Simulation summary

Formula  Symmetry  Case  Functional  Result
B19 IrW  -  -2.25% biaxial strain in the (010) plane, other dimensions held  PBEsol  average DOS within approximately ±0.2 eV of the Fermi level 0.574 states/eV per atom; ⟨v$_{F}$⟩ 6.138 10⁵ m/s; ΔE vs. the undeformed cell 44.37 meV per atom; mean in-plane normal stress in the tension-positive convention -22.77 GPa
SnPd$_{5}$  C2/m, monoclinic  -  HSE06  average DOS within approximately ±0.2 eV of the Fermi level 0.368 states/eV per atom
PdNb$_{2}$  I4/mcm, tetragonal  -1.6% biaxial strain in the (001) plane  r2SCAN  average DOS within approximately ±0.2 eV of the Fermi level 1.036 states/eV per atom; ΔE vs. the undeformed cell 10.09 meV per atom; mean in-plane normal stress in the tension-positive convention -6.061 GPa
NiZn2  P-3m1  -  r2SCAN  average DOS within approximately ±0.2 eV of the Fermi level 0.583 states/eV per atom; ⟨v$_{F}$⟩ 5.066 10⁵ m/s